Simulation summary

- W2S3 (space group P21/m, monoclinic), -0.5% biaxial strain in the (001) plane: DFT-r2SCAN electronic DOS in a window of about ±0.2 eV centered on the Fermi energy 0.336 states/eV per atom, elastic strain energy 0.728 meV atom⁻¹, average of the two in-plane principal stresses (tension taken as positive) -1.207 GPa
- TiP (space group Fm-3m, cubic): mTASK electronic DOS in a window of about ±0.2 eV centered on the Fermi energy 0.585 states/eV per atom, avg. Fermi velocity v_F 6.130 10⁵ m/s
- WB4 (space group Immm, orthorhombic), +2.25% shear strain between [100] and [010]: DFT-r2SCAN electronic DOS in a window of about ±0.2 eV centered on the Fermi energy 0.078 states/eV per atom, elastic strain energy 4.209 meV atom⁻¹, σ_shear 7.018 GPa
- InSnCrH6 (space group P-6m2): DFT-HSE06 electronic DOS in a window of about ±0.2 eV centered on the Fermi energy 0.057 states/eV per atom, spin polarization ratio near the Fermi energy -92.62 %, highest spin moment of any atom 0.943 μ_B
- Mg2Co3Ga (space group R-3m, rhombohedral): DFT-PBEsol electronic DOS in a window of about ±0.2 eV centered on the Fermi energy 0.899 states/eV per atom, spin polarization ratio near the Fermi energy -52.38 %, polycrystalline shear modulus in the Voigt-Reuss-Hill approximation 62.85 GPa, aggregate Young's modulus Y (VRH) 161.4 GPa, C11 219.7 GPa, C12 96.06 GPa
- HgAg4 (space group Immm, orthorhombic): DFT-HSE06 electronic DOS in a window of about ±0.2 eV centered on the Fermi energy 0.236 states/eV per atom
- K2TaAlO6 (space group Fm-3m, cubic), -1.5% uniaxial strain along [001]: DFT-PBEsol electronic DOS in a window of about ±0.2 eV centered on the Fermi energy 0.600 states/eV per atom, elastic strain energy 2.255 meV atom⁻¹, uniaxial stress σ (positive in tension) -4.164 GPa
- Ba3SrAu2O (space group C2/m), +1% uniaxial strain along [010], other dimensions held: DFT-PBEsol (remark: doubtful: it relaxed to a cell whose proportions differ from the given one's by over 8%) electronic DOS in a window of about ±0.2 eV centered on the Fermi energy 0.744 states/eV per atom, elastic strain energy 0.279 meV atom⁻¹, uniaxial stress σ (positive in tension) 0.487 GPa
- MoS2 (space group P63mc, hexagonal), on the lattice of VS2: rev-vdW-DF2 electronic DOS in a window of about ±0.2 eV centered on the Fermi energy 0.379 states/eV per atom
- Ag3Co3Al (space group R3m, rhombohedral), no spin: DFT-r2SCAN electronic DOS in a window of about ±0.2 eV centered on the Fermi energy 1.231 states/eV per atom, E − E(FM start) 463.1 meV per Co atom
- Ir3Se2Te4 (space group C2/m, monoclinic), +0.75% uniaxial strain along [100]: DFT-r2SCAN electronic DOS in a window of about ±0.2 eV centered on the Fermi energy 0.175 states/eV per atom, elastic strain energy 0.698 meV atom⁻¹, uniaxial stress σ (positive in tension) 1.330 GPa
- Ag5Si (space group Amm2, orthorhombic), +1% uniaxial strain along [100]: DFT-PBEsol electronic DOS in a window of about ±0.2 eV centered on the Fermi energy 0.318 states/eV per atom, elastic strain energy 0.419 meV atom⁻¹, uniaxial stress σ (positive in tension) 0.843 GPa
- Y4Po3Te (space group Pm-3m, cubic): optB88-vdW electronic DOS in a window of about ±0.2 eV centered on the Fermi energy 0.649 states/eV per atom
- Al (space group Fm-3m), +3.38% shear strain between [001] and [110]: PBEsol+D3(BJ) electronic DOS in a window of about ±0.2 eV centered on the Fermi energy 0.374 states/eV per atom, avg. Fermi velocity v_F 14.68 10⁵ m/s, elastic strain energy 3.347 meV atom⁻¹, σ_shear 2.322 GPa
- Cu5Al4 (space group I4/mmm, tetragonal), -1% uniaxial strain along [100]: DFT-PBEsol electronic DOS in a window of about ±0.2 eV centered on the Fermi energy 0.334 states/eV per atom, elastic strain energy 0.155 meV atom⁻¹, uniaxial stress σ (positive in tension) -0.668 GPa
- Mo3Cd (space group Pm-3n, cubic): DFT-HSE06 electronic DOS in a window of about ±0.2 eV centered on the Fermi energy 0.488 states/eV per atom